AuZr2Ge2(1 0 0) [P4/mbm, #127], 3.4 Å slab
functional: rev-vdW-DF2
remark: doubtful: it includes the strain energy of another functional's geometry
surface energy per unit area: 1.55 J/m2

Pd9PtNb2 [P4/mmm, #123], neutral Pt_Nb center, supercell of 24 atoms
functional: rMS-RPBEl
DOS within ~0.4 eV of E_F: 0.732 states/eV per atom

Ba4N2HBr [R-3m], (11-20) surface, 8.0 Å film
functional: GGA-PBEsol
surface energy per unit area: 0.35 J/m2

HgCdSSe(11-20) [P3m1, #156], 8.5 Å slab
functional: HSE
E_vac − E_VBM: 6.31 eV